Calculated properties

DFT (PBEsol) run on SnSi3CGe3 [R3m], (11-20) surface, 7.6 Å film finished: density of states within about 0.2 eV of the Fermi level = 0.242 states/eV per atom
DFT (r2SCAN) run on Y₆GaSn₂ intermetallic [No. 189], (101̄0)-oriented surface, d_slab = 7.1 Å finished: density of states within about 0.2 eV of the Fermi level = 1.265 states/eV per atom
vdW-DF2 run on Mn₃Rh₂Pt intermetallic [No. 164], (101̄0)-oriented surface, d_slab = 11.1 Å finished: density of states within about 0.2 eV of the Fermi level = 0.864 states/eV per atom, spin polarisation near the Fermi level = 39.83 %, largest spin moment on one atom = 4.188 μB
HSE12s run on Sc₄Au₂CuGa intermetallic [No. 166], (112̄0)-oriented surface, d_slab = 11.7 Å finished: density of states within about 0.2 eV of the Fermi level = 0.612 states/eV per atom
vdW-DF-C09 run on Sc₅Pt₄Ga intermetallic [No. 123], (1 1 0)-oriented surface, d_slab = 9.3 Å finished: density of states within about 0.2 eV of the Fermi level = 0.496 states/eV per atom
N12 run on Pd₄Ag intermetallic [No. 71], (0 0 1)-oriented surface, d_slab = 13.8 Å finished: density of states within about 0.2 eV of the Fermi level = 1.815 states/eV per atom
AM05 run on hafnium selenide Hf₃Se [No. 63] finished: density of states within about 0.2 eV of the Fermi level = 0.625 states/eV per atom
DFT (PBEsol) run on Zr₂Sn intermetallic, slab model of the (100) surface, thickness ≈ 8 Å finished: density of states within about 0.2 eV of the Fermi level = 1.306 states/eV per atom
DFT (PBEsol) run on Ti₅Pt₄Pd intermetallic [No. 123], (1 1 0)-oriented surface, d_slab = 3.9 Å finished: density of states within about 0.2 eV of the Fermi level = 1.733 states/eV per atom
BEEF-vdW run on Mg₆MnGa₂ intermetallic, slab model of the (101̄0) surface, thickness ≈ 14 Å, indices referred to the ordered cell, Al substituted for the outermost Ga finished: density of states within about 0.2 eV of the Fermi level = 0.625 states/eV per atom, spin polarisation near the Fermi level = -38.27 %, largest spin moment on one atom = 3.375 μB
AM05 run on Y₂Ni₂Sn intermetallic, slab model of the (010) surface, about 11 Å thick, with palladium in place of the outermost nickel finished: density of states within about 0.2 eV of the Fermi level = 0.703 states/eV per atom
HISS run on TiRhCoZn intermetallic [No. 216], (1 1 0)-oriented surface, d_slab = 8.3 Å finished: density of states within about 0.2 eV of the Fermi level = 0.318 states/eV per atom